{"formula": "Ge₃O₄", "sg": "P2₁/c", "case": "+1.5% uniaxial strain along [001], other dimensions held", "xc": "HSE", "computed E_gap [eV]": 3.24}
{"formula": "Rb₄SeTe", "sg": "R-3m", "xc": "r²SCAN", "lattice constant a [Å]": 5.872, "lattice parameter c [Å]": 28.76, "ρ [g/cm³]": 3.182, "average nearest-neighbor distance ⟨d_NN⟩ [Å]": 3.528, "minimum first-shell distance around Se [Å]": 3.470, "maximum first-shell bond length around selenium [Å]": 3.558}